Formula	Symmetry	System	Theory	Remark	Energy of substitution [eV]
chalcopyrite CuGaS2	I-42d	P substituting for Ga, 1 in 8	PBEsol	-	2.9
La2Te5	P21/m	Cl substituting for Te (site 5 of 5), 1 in 20	vdW-DF-cx	doubtful: it includes the strain energy of another functional's geometry	-0.5
tetragonal zircon BiO4V	-	Bi-site Zr, 1 of 6 replaced	PBEsol	-	-4.5
triclinic CdGe2O5	#2	Cd-site Au, 1 of 4 replaced	SevenNet-l3i5 (machine-learned potential)	-	3.4
alpha-CuInSe2	-	In-site W, 1 of 10 replaced	HSE06	doubtful: it includes the strain energy of another functional's geometry	3.6
Mg2PdGa3	P63/mmc	Al substituting for Ga, 1 in 18	optPBE-vdW	doubtful: it includes the strain energy of another functional's geometry	-0.2
tetragonal H6NO4P	-	P-site Si, 1 of 4 replaced	mBEEF	doubtful: the cell's symmetry or starting geometry may have kept it from a lower structure	0.6
zinc-blende InP	#216	In-site Be, 1 of 16 replaced	PBEsol	doubtful	0.6